The (110) surface of BeCo2S4 (Fd-3m) (without spin polarization) was studied in r²SCAN, where its surface energy per unit area equals 1.1 J/m².

The (103) surface of TaNi2B2 (I4/mmm) (without spin polarization) was studied in GGA-PBEsol, where its surface energy per unit area equals 3.0 J/m².

Within r²SCAN, the (0001) surface of Zr4MoGe3 (P-31m) is found to have a surface energy per unit area of 1.9 J/m².

Within r²SCAN, the (010) surface of Ho2HfO2N2 (Pbam) is found to have a surface energy per unit area of 1.3 J/m².

The (10-11) surface of Li4CuGa2 (R-3m) was studied in r²SCAN, where its surface energy per unit area equals 0.7 J/m².

Within r2SCAN+rVV10, the (100) surface of RbKZn3Te4 (Ima2) (remark: may be polar) is found to have a surface energy per unit area of 0.8 J/m².

The (011) surface of Pb4HfSn2TeO13 (P21) was studied in r²SCAN, where its surface energy per unit area equals 0.9 J/m².

Within r2SCAN+U, the (0001) surface of MgNiPt2O6 (R3) is found to have a surface energy per unit area of 0.9 J/m².

The (121) surface of Si12C13P (I-4) was studied in r²SCAN, where its surface energy per unit area equals 3.2 J/m².

The (11-1) surface of Ag2HgGeSeS3 (Cm) was studied in r²SCAN, where its surface energy per unit area equals 0.3 J/m².

Within r²SCAN, the (081) surface of V2Cr2SiB6 (Cmmm) (without spin polarization) is found to have a surface energy per unit area of 2.3 J/m².

The (010) surface of BaAg8 (Cmcm) was studied in GGA-PBEsol, where its surface energy per unit area equals 0.8 J/m².

Within r2SCAN+rVV10, the (041) surface of CdGa4As2Se4 (C222) is found to have a surface energy per unit area of 0.6 J/m².

Within r2SCAN+rVV10, the (121) surface of Al5Sb3Te3 (Pmm2) is found to have a surface energy per unit area of 0.7 J/m².

Within r²SCAN, the (130) surface of SrSn2O5 (Cmcm) is found to have a surface energy per unit area of 1.0 J/m².

The (10-1) surface of Mg4Al11Ge4BN20 (P1) was studied in r²SCAN, where its surface energy per unit area equals 1.9 J/m².

Within r²SCAN, the (10-12) surface of PdAg (P63/mmc) is found to have a surface energy per unit area of 1.3 J/m².

Within r2SCAN+rVV10, the (105) surface of AgAuIn2S4 (I-42m) (remark: perhaps lowered by a distortion) is found to have a surface energy per unit area of 0.4 J/m².

The (2-1-13) surface of Mn3FeSi4 (R3) was studied in r²SCAN, where its surface energy per unit area equals 2.0 J/m².

The (11-1) surface of CuAuAs2Te2 (Cc) was studied in r2SCAN+rVV10 (remark: may be polar), where its surface energy per unit area equals 0.6 J/m².

The (1-20) surface of KTlRe2O8 (P1) was studied in r²SCAN, where its surface energy per unit area equals 0.2 J/m².

The (017) surface of Sr3AgHClF3 (Imm2) was studied in r²SCAN (remark: may be polar), where its surface energy per unit area equals 0.4 J/m².

The (113) surface of CuB3P2S2 (P-4m2) was studied in r²SCAN, where its surface energy per unit area equals 1.1 J/m².

Within r²SCAN, the (110) surface of Sc4Ir7Ge6 (Im-3m) is found to have a surface energy per unit area of 2.0 J/m².